DFT results

Compound, Space group, System, Method, Remark, Result
Cl substituting for Ru at the Σ7 (321)[-111] symmetric tilt grain boundary in CsCl-type RuAl, -, one solute atom per 1.00 nm², r2SCAN, not checked against measurements, min E_seg vs. substitutional solute in bulk RuAl (E_seg < 0: segregation favored) -1.64 eV
N on O's site in free-standing monolayer BiOCl, -, -, HSE06, one charge is never the lowest in HSE06 (negative U); such values missed their lab check, (2+/+) defect level above the top of the valence band 1.39 eV; (2+/+) defect level below the bottom of the conduction band 2.38 eV; charge-state transition energy E(+2/+1) on the absolute vacuum scale -6.79 eV; (+/0) defect level above the top of the valence band 1.14 eV; (+/0) defect level below the bottom of the conduction band 2.63 eV; charge-state transition energy E(+1/0) on the absolute vacuum scale -7.04 eV
an α-In2Se3-type monolayer of Ga2Se3, -, "at +1% biaxial strain, relaxed from a polar start, fourfold metal below and sixfold above", PBEsol with spin-orbit coupling, not checked against measurements, top of the valence band at 0.33 of the distance from Γ to M referred to the vacuum level above -6.079 eV; CBM at Γ vs. vacuum (top surface) -5.138 eV
amorphous Si3N4 surface with 4.3 NH2 nm⁻² and 4.3 NH nm⁻², -, "reaction N-H* + HfCp(NMe2)3 → N-Hf(C5H5)(NMe2)2* + HNMe2 (HfCp(NMe2)3 = (cyclopentadienyl)tris(dimethylamido)hafnium) at a full inhibitor layer of butanal (bound by butanal → C4H8O*; 0.9 per nm²), cell footprint 1.16 nm²", optB88-vdW//r2SCAN+rVV10, not checked against measurements; its edge-sharing tetrahedra may be unusually reactive; one patch of a glass that a learned potential made; the slab has a lower form, "ETS relative to the separated reactants -0.60 eV; activation barrier from the adsorbed state 0.79 eV; ΔETS, inhibited minus uninhibited surface, each at its best site 0.01 eV; ΔE_rxn (separated reactants → adsorbed products) -1.11 eV; overall reaction energy, separated reactants to separated products -0.86 eV"
short-circuited TiN(111)/Hf0.5Zr0.5O2(001)/TiN(111) capacitor with a polar Pca2_1 film and Ti-terminated electrodes, -, "8 cation planes thick, ordered alloy, at +2% biaxial strain, rock-salt TiN strained to fit the film, abrupt single-domain model, polarization counted from cubic fluorite", r2SCAN+rVV10, "this method missed its lab check; a band edge is near the Fermi level in r2SCAN+rVV10, so carriers may spill into the film; includes any change in the interface's bonding", switching-induced shift of the electron injection barrier (P away from minus toward the electrode) 0.50 eV; ferroelectric modulation of the electron barrier height after scaling to a thick film (polarisation away from minus towards the electrode) 0.59 eV; effective electrode screening length (λ_eff) 0.055 Å
gas-phase ion-pair formation e⁻ + SiMeCl3 → SiCl3⁻ + CH3⁺ + e⁻, -, -, ωB97M-V//ωB97X-D3(BJ), not checked against measurements, "Eth (thermochemical, 0 K) 10.79 eV"
H3O⁺-assisted hydrolysis of Si(OH)3–OSiH3 (a cluster mimicking SiO2) at the Si–O bond in water, -, "3 additional explicit water molecules, 1 M etchant, associative mechanism", ωB97M-V/SMD//B3LYP-D4, "this method missed its lab check; probably too high, as the hydronium must stay beside the bond", gas-phase ΔEel part of the activation Gibbs energy at 25 °C -16.4 kJ/mol; implicit solvation term in ΔG‡ (25 °C) 37.1 kJ/mol; ΔZPE term of the free-energy barrier ΔG‡ at 25 °C 5.3 kJ/mol; thermal enthalpy term ΔH‡_therm of the Gibbs energy of activation at 25 °C -5.3 kJ/mol; entropic barrier −TΔS‡ at 25 °C 64.7 kJ/mol
α-AlF3(11-20), -, "reaction Al* + 3 F* + 2 SiCl4(g) → Al vacancy + AlFCl2(g) + 2 SiFCl3(g) at a top Al atom (originally bonded to 5 F), simulation cell with a 1.39 nm² cross-section parallel to the surface", ωB97M-V//r2SCAN+rVV10, r2SCAN+rVV10 missed its lab check on which materials etch, overall reaction energy per removed atom 3.44 eV
amorphous In-Ga-Zn oxide (In:Ga:Zn = 1:1:2), -, "Zn atom (bonded to 4 O; to 5 O without the defect; 2.99 Å from the defect) at interstitial H (charge -1; as H on metal; nearest metals In at 1.8 Å, In at 2.0 Å, In at 2.9 Å, Zn at 3.0 Å and Zn at 3.0 Å)", r2SCAN, "such values missed their lab check; a learned potential made the glass; usually not the lowest form at this charge; includes a lasting rearrangement of the glass; the sign means little, as η is near 1", QCC C_Q for Zn-67 -10.5 MHz; asymmetry ηQ of the quadrupole coupling tensor 0.99
amorphous TiO2 with 4.1 OH/nm², -, "reaction Hf(MeCp)2Me2 → Hf(MeCp)2Me* + Me* (Hf(MeCp)2Me2 = dimethylbis(methylcyclopentadienyl)hafnium), lateral cell area 1.46 nm², under 10 Pa of gas", transition-state theory on rev-vdW-DF2//r2SCAN+rVV10, "this method missed its lab check on sticking probabilities; a lower path may exist; one patch of a glass that a learned potential made; the path runs on past a lower product; the product can fall back, so it assumes a further step that takes 1 s; the saddle may be that of another motion; with estimated vibrations", "log₁₀ of the net reaction rate per surface site (s⁻¹) at 150 °C, side reactions ignored -6.2; log₁₀ of the net reaction rate per surface site (s⁻¹) at 250 °C, side reactions ignored -8.0; log₁₀ of the net reaction rate per surface site (s⁻¹) at 350 °C, side reactions ignored -9.2; log₁₀ of the net reaction rate per surface site (s⁻¹) at 450 °C, side reactions ignored -10.1"
rock salt-type AlN:In (8.33% of cations), -, "σ = 0, single SQS configuration, Al44In4N48", LDA, the same calculation in r2SCAN+rVV10 missed its lab check, total energy relative to the wurtzite structure 301.0 meV per formula unit
Ru-for-W substitution in amorphous W50Si20N30, -, averaged over sites, PBEsol on r2SCAN geometries, not checked against measurements; a learned potential made the glass, "formation energy of the substitutional atom, bulk Ru and W references 0.42 eV"
NiSi2, -, "B step (close-packed, with a triangular microfacet) on the (111) surface, fluorite structure, unreconstructed, terrace ending in a whole Si-Ni-Si layer, one layer high, from the vicinal (331) surface with terraces 7.7 Å wide, second lowest-energy edge termination in PBEsol at midway chemical potentials, whose least coordinated atom is Ni with 4 neighbours, with 1 fewer Si atom per period than the crystal and its terraces would have, for the Si atom with 7 neighbours within 2.80 Å", PBEsol, -, z − z_bulk (z along the outward normal of the vicinal surface) 0.05 Å; mean bond-length relaxation (d − d_bulk)/d_bulk -0.4 %
Mn_Hf at the 180° domain wall on (010) in polar orthorhombic Hf0.5Zr0.5O2 (space group Pca2_1), -, "wall: locally Pbca with tetragonal pattern reversed and polar layers in register, cation order: alternating planes along c, charge: 0, defect position: (0, 0, 0) in nonpolar parent cell, wall area per defect: 53 Å²", PBEsol on r2SCAN+rVV10 geometries, not checked against measurements, "binding energy of the defect to the domain wall, positive for attraction -0.001 eV; absolute value of the defect energy difference between the two domains 0.000 eV"
*SiBr2N(CH3)2 decomposition to *N(CH3)2 + *SiBr2 over the Si-terminated (021) facet of ZrSi2 (lattice constants c < a < b), -, -, r2SCAN+rVV10//rev-vdW-DF2, the same calculation in rev-vdW-DF2 missed its lab check, "forward barrier Ea,fwd, referenced to the adsorbed reactant 0.67 eV"
single-layer MoS2 after substitution of 2.9 S/nm² by O, -, simulation cell with a 1.40 nm² cross-section parallel to the surface, HSE06//r2SCAN+rVV10, -, vacuum-referenced valence-band maximum (VBM) of the slab -6.38 eV; LUMO level of the slab relative to vacuum -4.71 eV
gas-phase ion-pair formation e⁻ + MoO2(acac)2 → MoO(acac)2⁺ + O⁻ + e⁻, -, acac: acetylacetonato, r2SCAN-D4//ωB97X-D3(BJ), not checked against measurements, "Eth (thermochemical, 0 K) 9.56 eV"
CH2CHCHCH2 adsorbed on Ru(10-15), -, 1.35 nm² of surface per periodic cell, optB88-vdW//rev-vdW-DF2, "at best metastable in rev-vdW-DF2; a forced packing, past saturation", "mean adsorption energy (per adsorbate, negative for favorable adsorption) at a surface density of 5.2 nm⁻² -1.12 eV"
In3AlAs4, P-43m, "C on As's site, an ordered alloy", r2SCAN+rVV10, -, Bader charge of the C atom in charge state -1 -1.76 e
fluorite CaF2, -, Ta-on-Ca substitution, DD-RSH-CAM, this charge state isn't settled, minimum Ta–F interatomic distance in charge state -5 2.25 Å; off-centre displacement of the Ta atom at charge -5 0.37 Å
the gas-phase dissociative electron attachment e⁻ + HfFCl → HfCl + F⁻, -, -, r2SCAN-D4//ωB97X-D3(BJ), not checked against measurements, "Eth (thermochemical, 0 K) 3.70 eV"
polar orthorhombic (Pca21) Hf0.5Zr0.5O2 with Ge on 3.12% of the cation sites, -, "stress-free, one quasi-random Zr16Hf15GeO64 cell, uniform polarization reversal through the tetragonal structure", LDA, the same calculation in r2SCAN+rVV10 missed its lab check; real films switch at far lower fields, "intrinsic Ec from the steepest slope of the path (forward) 12.2 MV/cm; backward-switching intrinsic Ec, from the steepest gradient of the energy–polarization path 11.6 MV/cm"
N in-diffusion at Ni/Si-terminated NiSi(111), -, "axes b < a < c, the most weakly bound atom of an adsorbed layer of 5.2 N atoms/nm² (4 per cell), with the others left on the surface, from its most stable site up to 2.15 Å deep to that 2.15 to 4.3 Å deep", r2SCAN+rVV10 on rescaled rev-vdW-DF2 geometries, "not checked against measurements; the layer reconstructs the surface, and other reconstructions may be lower", "energy barrier for the entire pathway, neglecting zero-point vibrational energy 1.47 eV"
t-phase Hf0.5Zr0.5O2 (P42/nmc) with 6.25% Y (cation-site basis) and 1.56% compensating O vacancies (O-site basis), -, "on a (111) polar-phase template at +1% epitaxial strain, in its own energetically favored orientation, one Hf15Zr15Y2O63 quasirandom configuration", r2SCAN, "the same calculation in r2SCAN+rVV10 missed its lab check; the tetragonal cell is distorted, and is tetragonal only on average", relative energy with respect to the ferroelectric Pca2_1 film 18.1 meV per formula unit
the aqueous equilibrium C2H6O7P2²⁻ ⇌ C2H5O7P2³⁻ + H⁺, -, "ligand, in any protonation state: 1-hydroxyethane-1,1-diphosphonate", PBE0-D3(BJ)/SMD//B3LYP-D4 with no outer waters and a literature proton hydration energy, the same calculation in ωB97M-V/SMD missed its lab check; the method's mean absolute error on like measurements is 3.8 log units, acid dissociation exponent at 25 °C 11.0
gaseous CCl4⁻, -, "doublet, much stretched, anion of: carbon tetrachloride", ωB97X-D3(BJ), -, E_ZPE 0.207 eV; minimum harmonic frequency ω_min 81 cm-1; maximum harmonic vibrational wavenumber 840 cm-1
[Ti(OH)4(H2O)2](aq) + H⁺(aq) + Br⁻(aq) = [TiBr(OH)3(H2O)2](aq) + H2O, -, -, r2SCAN-D4/SMD//B3LYP-D4 with no outer waters and a literature proton hydration energy, "not checked against measurements, and ωB97M-V/SMD's mean absolute error on binding constants is 8.1 log units", common logarithm of the reaction equilibrium constant at 25 °C 7.4
gas-phase ion-pair formation e⁻ + MoCl5(NHMe2) → MoCl5⁻ + HNMe2⁺ + e⁻, -, -, PBE0-D3(BJ)//ωB97X-D3(BJ), not checked against measurements, "Eth (thermochemical, 0 K) 5.09 eV"
amorphous indium gallium zinc oxide with an atomic ratio of In:Ga:Zn = 2:3:1, -, "O atom (bonded to 1 In, 1 Ga and 1 Zn at 1.80 to 2.16 Å), defect-free, melt-quenched sample 1", HSE06 on r2SCAN geometries, such values missed their lab check; a learned potential made the glass, ¹⁷O C_Q 4.27 MHz
wurtzite AlN with B on 4.17% of the cation sites, -, "stress-free, one quasi-random Al46B2N48 cell", HSE06, not checked against measurements, unit-cell edge length a 3.083 Å; c-axis lattice constant 4.935 Å
Cu-Al compound CuAl2, "I4/mcm, no. 140", "Mo diffusing by the vacancy mechanism, occupying the Al lattice site, associated with a missing Al atom", optB86b-vdW on r2SCAN geometries, not checked against measurements, binding energy of the solute–vacancy pair (positive values mean binding) 0.42 eV
amorphous SiO2 with 4.1 OH groups/nm², -, "Cl atom (bonded to In; one of 2 alike) of intact adsorbed InCl3, coverage = 0.69/nm2", HSE06 ΔSCF on r2SCAN+rVV10 geometries, "its lab check passed, but had no case like this; one small patch, and a learned potential made the glass; the surface is metastable, as it has a lower form", "Cl 2p3/2 binding energy (referenced to the vacuum level of the adsorbate-free surface, calibrated to one measured line) 204.67 eV"